Simulation summary

Task: estimate the HSE06 result for the vacancy–F complex (VSn–FO) in tetragonal rutile tin dioxide (charge -2, spin 1/2, about C1 symmetry, nucleus: Sn with 6 O at 2.06 to 2.08 Å, 3.57 Å from the atom with the most spin) (remark: the isotropic part lacks core polarization).
Answer: isotropic ¹¹⁹Sn hyperfine coupling constant A_iso 23.8 MHz and anisotropic ¹¹⁹Sn hyperfine coupling constant b (A∥ = a + 2b) -0.86 MHz